Simulation summary

[DFT (r2SCAN)] B2 PdAl (Pm3̄m), +2.4% biaxial strain parallel to (001): DOS within ~0.2 eV of E_F = 0.308 states/eV per atom, Fermi velocity averaged over the Fermi surface = 10.77 10⁵ m/s